* La-substituted wurtzite AlN (16.7% of all cation sites) with neighboring c-plane cation layers filled one by one, Al40La8N48 periodic cell, no epitaxial constraint, relaxed lattice, free of domain walls: r2SCAN meta-GGA (remark: not checked against measurements) elastic constant C11 285 GPa, elastic constant C12 116 GPa, elastic constant C13 101 GPa, elastic constant C33 278 GPa, elastic constant C44 19 GPa
* gas-phase reaction GaH2(NH2) → GaH + NH3: ωB97M-V//PBE0-D3(BJ) (remark: not checked against measurements) activation enthalpy at 298 K (one step) 264.2 kJ/mol, Gibbs energy of activation at 298 K and 1 bar (one step) 261 kJ/mol, Gibbs energy of activation at 500 K and 1 bar (one step) 260 kJ/mol, Gibbs energy of activation at 700 K and 1 bar (one step) 258 kJ/mol
* Sn2GaNb5 [I4/mcm], geometry optimized at the r²SCAN level: HSE06 hybrid DFT mean Fermi velocity 4.44 ×10⁵ m/s
* non-crystalline HfO2 confined between the (001) faces of two Ti3AlC electrodes, C atom (bonded to 5 Ti at 2.06 to 2.10 Å and 1 Al at 2.07 Å; bonded to the added Al; 1.9 Å into the electrode from the electrode's outer plane) at Al on Ti's site (in the electrode's outer plane) in a stack: PBEsol ΔSCF on r2SCAN geometries (remark: atoms' shifts narrowly missed their lab check; one small model of the interface; the stack's own moments are left out) core-level C 1s binding energy (from the Fermi level, calibrated to one measured line) 282.50 eV, core-level C 1s binding-energy shift (relative to the mean line inside the electrode without the defect) 0.05 eV, initial-state part of the C 1s shift (relative to the mean line inside the electrode without the defect) 0.07 eV, final-state (screening) part of the C 1s shift (relative to the mean line inside the electrode without the defect) -0.02 eV